First-principles data

Compound  Symmetry  Case  Functional  Remark  A_iso(⁸⁹Y) [MHz]  A_dip(⁸⁹Y) (A∥ = A_iso + 2A_dip) [MHz]
cubic Y2O3  Ia-3  N on O's site next to interstitial H, charge -1, spin 1/2, about C1 symmetry, nucleus: Y with 6 O at 2.24 to 2.39 Å, 3.78 Å from the atom with the most spin  HSE06  hardly checked against measurements for such a metal; this charge is never the stable one; the orbital term is left out, and may be large; the isotropic part lacks core polarization  -25.6  -2.87